{"formula": "Zr₈O₁₅", "sg": "P1, no. 1", "xc": "DFT (r2SCAN)", "density [g/cm³]": 5.73, "energy above competing phases [meV/atom]": 46, "cohesive energy [eV/atom]": 7.45}
{"formula": "B₂BiAs", "sg": "P4̄m2, no. 115", "xc": "r²SCAN+rVV10", "density [g/cm³]": 7.57, "energy above competing phases [meV/atom]": 575, "cohesive energy [eV/atom]": 4.12}
{"formula": "BaPdP", "sg": "P2₁/c, no. 14", "xc": "r²SCAN+rVV10", "density [g/cm³]": 6.12, "energy above competing phases [meV/atom]": 9, "cohesive energy [eV/atom]": 4.51}
{"formula": "KSmO₂", "sg": "R3̄m, no. 166", "xc": "r²SCAN+rVV10", "density [g/cm³]": 5.46, "energy above competing phases [meV/atom]": -141, "measured": "density 5.43 g/cm³ (α-NaFeO2 type, powder, directly measured, not X-ray density)"}
{"formula": "BiCuO₂", "sg": "P2₁/m, no. 11", "xc": "DFT (r2SCAN)", "density [g/cm³]": 7.82, "energy above competing phases [meV/atom]": 49, "cohesive energy [eV/atom]": 3.91}
{"formula": "cubic double perovskite strontium aluminum niobate", "xc": "DFT (r2SCAN)", "density [g/cm³]": 5.50, "energy above competing phases [meV/atom]": -47, "cohesive energy [eV/atom]": 6.36}
{"formula": "alpha-RuP4", "sg": "P21/c", "xc": "DFT (r2SCAN)", "density [g/cm³]": 4.82, "energy above competing phases [meV/atom]": 17, "cohesive energy [eV/atom]": 4.48, "measured": "density 4.86 g/cm³ (r (CdP4 type), 298 K, X-ray density)"}
{"formula": "Ti2N2F", "sg": "C2/m", "xc": "DFT (r2SCAN)", "density [g/cm³]": 4.33, "energy above competing phases [meV/atom]": 150, "cohesive energy [eV/atom]": 6.14, "states at Fermi level [per eV per atom]": 0.26}
{"formula": "LiMgCuSn", "sg": "F-43m", "xc": "hybrid DFT (HSE06)", "density [g/cm³]": 5.30}
{"formula": "Mg₃HgCd₂Sb₁₂", "sg": "C2, no. 5", "xc": "r²SCAN+rVV10", "density [g/cm³]": 5.82, "energy above competing phases [meV/atom]": 44, "cohesive energy [eV/atom]": 2.47}
{"formula": "distrontium stannate", "sg": "P4₂/ncm, no. 138", "xc": "DFT (r2SCAN)", "density [g/cm³]": 5.70, "energy above competing phases [meV/atom]": -11, "cohesive energy [eV/atom]": 5.22}
{"formula": "BaSr3In5Ga3Ge15", "sg": "R3", "xc": "DFT (r2SCAN)", "density [g/cm³]": 5.53, "energy above competing phases [meV/atom]": 36, "cohesive energy [eV/atom]": 3.48}
{"formula": "Li₃Zn₅Al₃", "sg": "P3m1, no. 156", "xc": "DFT (r2SCAN)", "density [g/cm³]": 4.31, "energy above competing phases [meV/atom]": 126, "cohesive energy [eV/atom]": 2.12, "states at Fermi level [per eV per atom]": 0.35}
{"formula": "orthorhombic BiBO", "xc": "DFT (r2SCAN)", "density [g/cm³]": 6.34, "energy above competing phases [meV/atom]": -18, "cohesive energy [eV/atom]": 6.10, "measured": "BiB3O6 (C2): density 4.8969 g/cm³ (single crystal)"}
{"formula": "Pt₂SiS₆", "sg": "C2/m, no. 12", "xc": "r²SCAN+rVV10", "density [g/cm³]": 5.85, "energy above competing phases [meV/atom]": 25, "cohesive energy [eV/atom]": 4.49}
{"formula": "Ca3La6BiP2S6", "sg": "R-3", "xc": "DFT (r2SCAN)", "density [g/cm³]": 4.92, "energy above competing phases [meV/atom]": 70, "cohesive energy [eV/atom]": 5.28, "states at Fermi level [per eV per atom]": 0.29}